{"formula": "Al2Ga4P3As3", "sg": "No. 156", "case": "under uniaxial strain of +1% in the [11-20] direction, other dimensions fixed", "xc": "DFT (PBEsol)", "calculated smallest direct gap [eV]": 0.670}
{"formula": "LaSb5O12", "sg": "No. 166", "xc": "DFT (PBE)", "calculated smallest direct gap [eV]": 3.200}